clean W(110), reaction WOCl4 → WOCl3* + Cl* at a full inhibitor layer of butanethiol (bound by BuSH → C4H9* + S* + ½ H2; 2.7 per nm²), less one molecule per cell,, 1.48 nm² cell, gas at 10 Pa by transition-state theory on optB88-vdW//r2SCAN+rVV10 (remark: not checked against measurements; an unconfirmed saddle; with estimated vibrations) → log10 of the rate constant of the reaction from the adsorbed state in s⁻¹ (400 °C) 12.5
Li$_{2}$AgSn (F$\bar{4}$3m) by r2SCAN + Boltzmann transport with electron-phonon scattering (remark: this method missed its lab check on Hall coefficients for a constant mean free path) → ordinary weak-field Hall coefficient at 295 K (negative if electron-like) 2.51 ×10⁻¹⁰ m³/C, phonon-limited Hall mobility at 295 K 28 cm²/(V s)